[DFT (PBE)] AlIn2GaTe4 (I222) (remark: doubtful: the cell and its end members may not have kept one structure): mixing energy relative to In₃GaTe₄ and Al₃GaTe₄ in the I-42m structure = 64.69 meV per atom